{"formula": "reaction Ti(CH3)2Cp2* → Ti(cyclo[CCHCHCHCH])(CH3)2(Cp)* + H* on Si-terminated C54-TiSi2(111) precovered with 2.8 (Cp) per nm²", "case": "surface cell area 1.82 nm²", "xc": "harmonic transition-state theory on RPBE//rev-vdW-DF2", "remark": "the surface itself rearranges; may be too fast, as any rise to the separated fragments isn't counted", "log10 γ (reaction probability per gas-phase collision with the surface, no blocking by the layer, 300 °C)": -37.0}
{"formula": "reaction Cu(hfac)(vtms)* → Cu(vtms)* + hfac* on Al-terminated θ-CuAl2(001) precovered with 5.5 C2H5 per nm²", "case": "1.83 nm² cell, hfac: hexafluoroacetylacetonate, vtms: vinyltrimethylsilane, SiC5H12", "xc": "harmonic transition-state theory on r2SCAN+rVV10//rev-vdW-DF2", "remark": "the same calculation in rev-vdW-DF2 missed its lab check on clean surfaces' barriers; the surface itself rearranges; the layer rearranges into a higher form than its reference, and a lower one may exist; any barrier to entering the layer is left out; no saddle was found on the path; may be too fast, as any rise to the separated fragments isn't counted", "log10 γ (reaction probability per gas-phase collision with the surface, no blocking by the layer, 300 °C)": -5.0}